Simulation summary

Formula	Space group	Functional	Result
Ga2HgS2Se2	No. 5	r²SCAN	maximum distance from Ga to its first-shell neighbors 2.420 Å
BiKRbCs	No. 216	PET-MAD-S 1.6+D3(BJ) (machine-learned potential)	volume per atom 42 A^3/atom
In7N3Sb4	No. 146	r²SCAN	E_f 0.0 eV/atom
Ag2Ba2SeTeH2	No. 99	PET-MAD-S 1.6+D3(BJ) (machine-learned potential)	Hill shear modulus 21.66 GPa; E_VRH 54.80 GPa; stiffness matrix element C11 86.98 GPa; stiffness matrix element C12 19.56 GPa; stiffness matrix element C13 29.78 GPa; stiffness matrix element C33 39.20 GPa